{"compound": "N atom adsorbed on bare NiAl(110)", "system": "areal density of adsorbates: 1.08 nm⁻²", "method": "r2SCAN+rVV10", "remark": "a bond of the surface opens", "shortest N(adsorbate)-Al(surface) bond length [Å]": 1.94, "shortest N(adsorbate)-Ni(surface) bond length [Å]": 1.86}
{"compound": "Me-amd adsorbed on Al/Rh-terminated RhAl(110)", "system": "Me-amd: N,N'-dimethylacetamidinate", "method": "rev-vdW-DF2", "shortest adsorbate-to-substrate N–Al bond distance [Å]": 1.93, "shortest adsorbate-to-substrate N–Rh bond distance [Å]": 2.14, "longest C-N bond length in the adsorbate [Å]": 1.46, "adsorbate C–C bond length [Å]": 1.51}